monoclinic B₃N₃I₂ in Cm was studied in HSE06, where its theoretical band-gap energy equals 1.90 eV.
Within r²SCAN, tetragonal pentatungsten trisilicide(112) surface is found to have a specific surface energy of 2.43 J/m².